Calculated properties

The reaction N-H* + Ta(NMe2)5 → N-Ta(NMe2)4* + HNMe2 (Ta(NMe2)5 = pentakis(dimethylamido)tantalum) on amorphous Si3N4 with surface densities of 4.3 NH2 and 4.3 NH per nm² (1.16 nm² supercell) was studied in optB88-vdW//r2SCAN+rVV10 (remark: not checked against measurements; its edge-sharing tetrahedra may be unusually reactive; one patch of a glass that a learned potential made; the slab has a lower form), where its reaction energy from the separated reactants to the adsorbed products equals -1.38 eV, its ΔE, separated reactants → separated products equals -0.68 eV, its reaction energy from the separated reactants to the separated products, with the surface annealed equals -0.88 eV and its byproduct desorption energy, E_des equals 0.70 eV. Within transition-state theory on r2SCAN+rVV10, the reaction Si-H + H2 → Si-H + H2 of one molecule with one Si-H bond in a-SiN:H with 20 at.% H (Si44N62H26 model) (local environment of one 1.49 Å bond selected for an energetically low transition state: target Si linked to 1 H and 3 N, outgoing H to 1 Si) (remark: not checked against measurements; the glass is a bond-switching model; other bonds change too; no tunnelling or back reaction) is found to have a log10 of the frequency factor in s⁻¹ at 25 °C, zero-point term included of 12.3, a log₁₀ of the elementary-step rate constant in s⁻¹ once the molecule has reached the bond, at 400 °C of -3.8, a log10 per-bond rate (s⁻¹, equilibrated with 1 bar of gas, 400 °C) of -9.3, a log10 of the frequency factor in s⁻¹ at 400 °C, zero-point term included of 12.0, a log₁₀ of the elementary-step rate constant in s⁻¹ once the molecule has reached the bond, at 900 °C of 2.7 and a log10 per-bond rate (s⁻¹, equilibrated with 1 bar of gas, 900 °C) of -2.5.